Simulation summary

Σ17 (530)[001] symmetric tilt boundary in bcc tungsten containing oxygen impurities, interstitial solute, 1.14×10¹⁴ atoms/cm²
functional: r2SCAN + Landauer transport
remark: this method missed its lab check on pure metals' clean boundaries; the solute changed the boundary's structure; may not be converged
change in specific resistance relative to the clean grain boundary: -0.080 fΩ m²
area-normalized resistance: 1.46 fΩ m²
R̄: 55.1 %
conductance per area from the Landauer formula: 0.3769 ×10¹⁵ S/m²